{"compound": "Sr3Ti2O7(001) on an InP(100) substrate", "method": "r²SCAN+rVV10", "work per unit area to separate the interface into two free surfaces [J m⁻²]": 0.834, "d_min (film–substrate) [Å]": 2.14, "interfacial dipole [eV]": -2.94}